Si(110) surface with all other surface sites capped by H, reaction GeCl2(g) → GeCl2* (addition to dangling bonds; the Ge atom bridges the two sites) at two bonded surface atoms (bare Ge and bare Ge), 1.25 nm² supercell by r²SCAN+rVV10 -> length of the shorter of the two new Ge–Ge bonds in the product 2.47 angstrom, maximum length of the two newly formed Ge-Ge bonds in the product state 2.47 angstrom